Calculated properties

r2SCAN shifted to the HSE06 gap run on zinc gallium aluminum selenide ZnGaAlSe4 (I-4) finished: long-wavelength refractive index = 2.48, ε_∞ = 6.13, 589 nm refractive index = 2.63, Δn(λ → ∞) = 0.013, Δn at 589 nm = 0.020, E_onset (direct absorption, α = 1/μm) = 2.79 eV
r2SCAN shifted to the HSE06 gap run on SrSO4 (P21/c) finished: long-wavelength refractive index = 1.63, ε_∞ = 2.67, 589 nm refractive index = 1.64, Δn(λ → ∞) = 0.028, Δn at 589 nm = 0.030, Abbe's number = 84 [lab value: SrSO4 (celestine): refractive index 1.624 (at 589 nm, orthorhombic); SrSO4 (celestine, Pnma): size of the birefringence 0.009 (at 589 nm, gamma minus alpha)]
r2SCAN+rVV10 shifted to the HSE06 gap run on barium bismuth sulfide BaBiS3 (P212121) finished: long-wavelength refractive index = 2.75, ε_∞ = 7.54, 589 nm refractive index = 3.25, Δn(λ → ∞) = 0.204, Δn at 589 nm = 0.593, E_onset (direct absorption, α = 1/μm) = 2.14 eV
r2SCAN+rVV10 shifted to the HSE06 gap run on GeF2 (C2/c) finished: long-wavelength refractive index = 1.73, ε_∞ = 2.99, 589 nm refractive index = 1.76, Δn(λ → ∞) = 0.100, Δn at 589 nm = 0.117, Abbe's number = 30
r2SCAN shifted to the HSE06 gap run on Ag2GeO3 (P212121) finished: long-wavelength refractive index = 2.19, ε_∞ = 4.80, 589 nm refractive index = 2.27, Δn(λ → ∞) = 0.077, Δn at 589 nm = 0.033, E_onset (direct absorption, α = 1/μm) = 1.34 eV
r2SCAN shifted to the HSE06 gap run on Er2P3N7 (P-421m) finished: long-wavelength refractive index = 2.15, ε_∞ = 4.61, 589 nm refractive index = 2.19, Δn(λ → ∞) = 0.079, Δn at 589 nm = 0.086, Abbe's number = 42
r2SCAN+rVV10 shifted to the HSE06 gap run on C10H12Cl2N4O2Zn (P-1) finished: long-wavelength refractive index = 1.74, ε_∞ = 3.04, 589 nm refractive index = 1.78, Δn(λ → ∞) = 0.308, Δn at 589 nm = 0.345, Abbe's number = 26
r2SCAN shifted to the HSE06 gap run on K2Be(C2O4)2 (Pnma) finished: long-wavelength refractive index = 1.56, ε_∞ = 2.42, 589 nm refractive index = 1.57, Δn(λ → ∞) = 0.136, Δn at 589 nm = 0.145, Abbe's number = 53